First-principles data

compound & space group & system & theory & remark & orientationally averaged effective hole mass (harmonic average) [m_0] \\
\hline
Hf1 O8 Sr1 Ta2 & Cm, #8 & (001) biaxial strain, ε = +0.75% & PBEsol & doubtful & 2.977 \\
Ge1 O6 Pb1 Ti2 & P4/mmm, #123 & - & LDA & - & 0.422 \\
orthorhombic silicon diselenide & - & - & r2SCAN+D3(BJ) & - & 1.301 \\
NaBaZrBiO6 & F-43m & - & PBEsol & doubtful & 1.440 \\